Compound & Case & Functional & Remark & Result \\
\hline
product complex of the gas-phase protolysis ScCp2Cl + HBr → ScCp2Br + HCl & in the singlet electronic state & ωB97X-D3(BJ) & - & entropy with respect to the infinitely separated reactants (298 K, 1 bar) -148.9 J/(mol K); Hirshfeld group charge Q of the atoms originating from the first reactant 0.17 e \\
the reactant complex of the gas-phase protolysis Ir(Me-amd)(CO)2 + CH3OH → Ir(CH3O)(CO)2 + HMe-amd & singlet; HMe-amd: N,N'-dimethylacetamidine, Me-amd: N,N'-dimethylacetamidinate & ωB97X-D3(BJ) & - & entropy with respect to the infinitely separated reactants (298 K, 1 bar) -142.5 J/(mol K); Hirshfeld group charge Q of the atoms originating from the first reactant 0.05 e \\
pre-reaction complex of the gas-phase protonolysis WO2Cl2 + HN(CH3)2 → WO2(N(CH3)2)Cl + HCl & in the singlet electronic state & ωB97X-D3(BJ) & - & entropy with respect to the infinitely separated reactants (298 K, 1 bar) -175.7 J/(mol K); Hirshfeld group charge Q of the atoms originating from the first reactant -0.31 e \\
the reactant complex of the gas-phase ligand exchange Cu(acac)2 + SiCl4 → Cu(acac)Cl + SiCl3OC(CH3)(CHC(CH3)(O)) & doublet; acac: acetylacetonate & ωB97X-D3(BJ) & - & entropy with respect to the infinitely separated reactants (298 K, 1 bar) -147.7 J/(mol K); Hirshfeld group charge Q of the atoms originating from the first reactant -0.06 e; summed atomic spin populations Σρ_spin of the reactant 1 fragment 1.00 \\
the product complex of the gas-phase ligand exchange Ti(CH3CH(CH3)O)4 + SiH2Cl2 → Ti(CH3CH(CH3)O)3Cl + SiH2ClOCH(CH3)2 & singlet & ωB97X-D3(BJ) & - & entropy with respect to the infinitely separated reactants (298 K, 1 bar) -205.6 J/(mol K); O–Si bond length (additional bond between the reactants) 1.95 angstrom; O-Si Mayer bond order (extra bond between the reactants) 0.44; Hirshfeld group charge Q of the atoms originating from the first reactant 0.28 e \\
pre-reaction complex of the gas-phase protolysis Al(CH3)2Cl + CH3CH2OH → Al(CH3CH2O)(CH3)2 + HCl & in the singlet electronic state & ωB97X-D3(BJ) & - & entropy with respect to the infinitely separated reactants (298 K, 1 bar) -165.9 J/(mol K); Hirshfeld group charge Q of the atoms originating from the first reactant -0.30 e \\
reactant complex of the gas-phase oxidative addition Cu(acac) + N2H4 → Cu(acac)(NH2)2 & singlet; acac: acetylacetonate & ωB97X-D3(BJ) & - & entropy with respect to the infinitely separated reactants (298 K, 1 bar) -150.5 J/(mol K); Hirshfeld group charge Q of the atoms originating from the first reactant -0.14 e \\
pre-reaction complex of the gas-phase protolysis RuCl4 + HCOOH → Ru(HCOO)Cl3 + HCl & in the singlet electronic state & ωB97X-D3(BJ) & a ground state's spin is unsure & entropy with respect to the infinitely separated reactants (298 K, 1 bar) -154.0 J/(mol K) \\
intermediate in the gas-phase formation of RhH3F3 and AlH2F from RhH2F4 and AlH3 via ligand exchange & multiplicity 4, sole reacting bonds old Rh-F and new Al-F & ωB97X-D3(BJ) & a species has a lower, rearranged form; a species is a high-lying quartet, not what would really form & entropy with respect to the infinitely separated reactants (298 K, 1 bar) -117.1 J/(mol K) \\
the reactant complex of the gas-phase protolysis ScBr3 + (CH3)2NNH2 → Sc(CH3N(CH3)NH)Br2 + HBr & singlet & ωB97X-D3(BJ) & - & entropy with respect to the infinitely separated reactants (298 K, 1 bar) -170.0 J/(mol K); Hirshfeld group charge Q of the atoms originating from the first reactant -0.47 e \\
reactant adduct in the vapor-phase ligand-exchange step WO(CH3)3Cl + Al(CH3)3 → WO(CH3)4 + Al(CH3)2Cl & in the singlet electronic state & ωB97X-D3(BJ) & - & entropy with respect to the infinitely separated reactants (298 K, 1 bar) -192.6 J/(mol K); O–Al bond length (additional bond between the reactants) 2.00 angstrom; O-Al Mayer bond order (extra bond between the reactants) 0.45; Hirshfeld group charge Q of the atoms originating from the first reactant 0.26 e \\
an intermediate of the gas-phase ligand exchange Al(CH3)2Cl + Al(N(CH3)2)3 → Al(N(CH3)2)(CH3)2 + Al(N(CH3)2)2Cl & singlet, with both the old and the new bonds & ωB97X-D3(BJ) & - & entropy with respect to the infinitely separated reactants (298 K, 1 bar) -195.8 J/(mol K); Hirshfeld group charge Q of the atoms originating from the first reactant -0.03 e \\
intermediate of the gas-phase ligand exchange Ir(EtCp)(CO)2 + AlH3 → IrH(CO)2 + AlH2(EtCp) & on the singlet surface, new bonds made with the old ones still present & ωB97X-D3(BJ) & - & entropy with respect to the infinitely separated reactants (298 K, 1 bar) -145.6 J/(mol K); Ir–Al bond length (additional bond between the reactants) 2.59 angstrom; Ir-Al Mayer bond order (extra bond between the reactants) 0.49; Hirshfeld group charge Q of the atoms originating from the first reactant 0.10 e \\
reactant adduct in the vapor-phase ligand-exchange step WOF4 + Al(C2H5)3 → WO(C2H5)F3 + Al(C2H5)2F & in the singlet electronic state & ωB97X-D3(BJ) & - & entropy with respect to the infinitely separated reactants (298 K, 1 bar) -170.4 J/(mol K); W–C bond length (additional bond between the reactants) 3.09 angstrom; W-C Mayer bond order (extra bond between the reactants) 0.16; Hirshfeld group charge Q of the atoms originating from the first reactant 0.15 e \\
reactant complex of the gas-phase ligand exchange MgCp2 + AlCl3 → MgCpCl + AlCpCl2 & in the singlet electronic state & ωB97X-D3(BJ) & - & entropy with respect to the infinitely separated reactants (298 K, 1 bar) -156.5 J/(mol K); Hirshfeld group charge Q of the atoms originating from the first reactant 0.36 e \\
an intermediate of the gas-phase ligand exchange Hf(N(CH3)2)4 + AlI3 → Hf(N(CH3)2)3I + Al(N(CH3)2)I2 & singlet, with both the old and the new bonds, off the path & ωB97X-D3(BJ) & - & entropy with respect to the infinitely separated reactants (298 K, 1 bar) -220.4 J/(mol K); Hirshfeld group charge Q of the atoms originating from the first reactant 0.13 e \\